r²SCAN+rVV10 run on TiB2O5 (No. 38) finished: ΔHf = -2.71 eV/atom
DFT (r2SCAN) run on intermetallic RbK7GaSn (No. 156) finished: ΔHf = -0.08 eV/atom
DFT (r2SCAN) run on intermetallic NaCa2Pt2 (No. 71) finished: ΔHf = -0.72 eV/atom
r²SCAN+rVV10 run on Nb2PTe2 (No. 166) finished: ΔHf = -0.74 eV/atom
DFT (r2SCAN) run on Na2PdSn2 (I41/amd) finished: ΔHf = -0.30 eV/atom
DFT (r2SCAN) run on KCuF3 (P4/mbm) finished: ΔHf = -2.39 eV/atom
r²SCAN+rVV10 run on rubidium fluoride (RbF2) (No. 139) finished: ΔHf = -2.05 eV/atom
r²SCAN+rVV10 run on radium zinc nitride (Ra2ZnN2) (No. 139) finished: ΔHf = -0.50 eV/atom